Compound, Symmetry, System, Functional, Volume [Å³ per atom]
Cd2HgSe3, Cc, -1.5% (001) biaxial strain, HSEsol, 28
As2SSe2, R-3m, +1.5% (0001) biaxial strain, HSE06+D3(BJ), 21